DFT results

Q: What does DFT (PBEsol) give for hexagonal tricobalt nitride (-0.5% (11-20) biaxial strain)?
A: The lattice strain Δd/d_0 of the (11-20) planes is 0.503 %.

Q: What does DFT (PBEsol) give for Na2ZnSnCl6 (No. 146) (at the lattice parameters of Na2CdSnCl6)?
A: The single-crystal elastic constant C11 is 34.35 GPa, the single-crystal elastic constant C12 is 18.28 GPa, the single-crystal elastic constant C13 is 13.42 GPa, the single-crystal elastic constant C33 is 27.82 GPa and the single-crystal elastic constant C44 is 2.79 GPa.

Q: What does PET-OMAD-S (machine-learned potential) give for vanadium digermanide (VGe2) (No. 139)?
A: The compression modulus is 139 GPa.

Q: What does DFT (PBEsol) give for MgZrTe2 (No. 194) (at 2 GPa) (remark: doubtful: the gap is so narrow that the bands may be inverted)?
A: The electron band mass is 0.63 m₀.

Task: estimate the DFT (PBEsol) result for LaCoNiGa5 (No. 15).
Answer: enthalpy of formation -0.53 eV per atom

Task: estimate the BEEF-vdW result for Nb3MoRu2 (No. 123).
Answer: calculated energy band gap 0.00 eV

Q: What does r2SCAN meta-GGA give for a two-dimensional (2D) nanosheet of titanium(IV) telluride (TiTe2)?
A: The density of states within about 0.2 eV of the Fermi energy is 0.415 states/eV per atom.

Task: estimate the r2SCAN meta-GGA result for SrPbCu2As2 (P-3m1) (on the lattice of SrCaCu2As2).
Answer: density of states within about 0.2 eV of the Fermi energy 0.124 states/eV per atom

Experiment gives PbTe (altaite, Fm-3m) a density of 8.2459 g/cm³ (298 K, X-ray).
Task: estimate the DFT (PBEsol) result for lead monotelluride (PbTe) (No. 194).
Answer: density 6.700 g/cm³, avg. NN distance r_NN 3.137 Å, a-axis length 5.433 Å, cell length c 6.492 Å and mean bond length between the Pb site and its 4 nearest neighbours 3.164 Å

Task: estimate the DFT (PBEsol) result for Hf4ZnC3 (No. 194).
Answer: density of states within about 0.4 eV of the Fermi energy 0.347 states/eV per atom

Q: What does r2SCAN meta-GGA give for GeMn2F6 (No. 162)?
A: The enthalpy of formation is -2.59 eV per atom.

Task: estimate the DFT (PBEsol) result for FeCo8 (No. 139) (ε_[100] = +1.6%, uniaxial).
Answer: volume 10.6 Å³/atom

Task: estimate the DFT (PBEsol) result for Rb2SrZn2S4 (No. 12).
Answer: compression modulus 27 GPa

Q: What does SCAN give for Cs6AgAuSe2 (No. 187)?
A: The enthalpy of formation is -0.64 eV per atom.

Q: What does DFT (PBEsol) give for LaCuAuGe2 (No. 119)?
A: The density of states within about 0.2 eV of the Fermi energy is 0.267 states/eV per atom, the Voigt–Reuss–Hill shear modulus is 42.05 GPa, the modulus of elasticity (Hill average) is 111.5 GPa, the single-crystal elastic constant C11 is 174.2 GPa, the single-crystal elastic constant C12 is 54.09 GPa and the single-crystal elastic constant C13 is 82.74 GPa.

Task: estimate the r2SCAN meta-GGA result for Na2LiCu3C6 (R32).
Answer: electron band mass 0.40 m₀

Q: What does OFR2 give for Ti6CrSb2 (No. 38) (uniaxially strained by +2% along [001], zero transverse strain)?
A: The density of states within about 0.2 eV of the Fermi energy is 1.063 states/eV per atom.

Task: estimate the PET-OMat-S+D3(BJ) (machine-learned potential) result for Ga6TeSe2S3 (No. 156).
Answer: compression modulus 31 GPa

Task: estimate the TASK result for MgCd3Te4 (No. 160).
Answer: electron band mass 0.16 m₀

Task: estimate the DFT (PBEsol) result for Sr3LaRuZnO8 (Amm2).
Answer: volume 13.6 Å³/atom

Task: estimate the DFT (PBEsol) result for Ba5Sb2OTe (No. 123).
Answer: compression modulus 36 GPa

Task: estimate the rVV10 result for C6H18N8O6S2 (P-1) (-3.6% biaxial strain in the (001) plane, other dimensions held) (remark: doubtful).
Answer: directional harmonic mean hole mass ⟨1/m_h*⟩⁻¹ 6.229 m₀

Q: What does r2SCAN meta-GGA give for Y4Ru4Ga (No. 12)?
A: The mean distance between the Ru site and its first-shell neighbors is 2.796 Å.

Q: What does HISS give for Pd4NiCoSn2 (No. 47)?
A: The density of states within about 0.2 eV of the Fermi energy is 0.264 states/eV per atom, the spin polarisation near the Fermi level is 4.94 % and the maximum atom-resolved spin moment is 1.925 μ_B.

Q: What does HSE06 hybrid DFT give for Ga4AlAs3Sb2 (No. 44) (at 1 GPa)?
A: The maximum first-shell bond length around aluminum is 2.473 Å and the volumetric strain is -1.415 %.

Q: What does HSE06 hybrid DFT give for ZrVSb (No. 139)?
A: The density of states within about 0.2 eV of the Fermi energy is 0.430 states/eV per atom.

Task: estimate the DFT-LDA result for CaAg2GeS4 (No. 121) (ε_[001] = -0.5%, uniaxial).
Answer: density of states within about 0.2 eV of the Fermi energy 0.012 states/eV per atom

Q: What does MACE-MPA-0 (machine-learned potential) give for Ni3In2Bi (No. 191) (P6/mmm-ordered, unlike-pair fraction 67%)?
A: The volume is 18.1 Å³/atom.

Q: What does r2SCAN+D3(BJ) give for C18H10S4 (P-1) (at 6 GPa)?
A: The calculated energy band gap is 0.63 eV.

Task: estimate the BLYP result for NaAu2PO4 (No. 121).
Answer: density of states within about 0.2 eV of the Fermi energy 0.108 states/eV per atom

Q: What does DFT (PBEsol) give for CdTiN2 (No. 33)?
A: The directional harmonic mean hole mass ⟨1/m_h*⟩⁻¹ is 1.201 m₀.

Q: What does HSE06+D3 give for AlInSi2S6 (No. 149)?
A: The calculated energy band gap is 2.74 eV.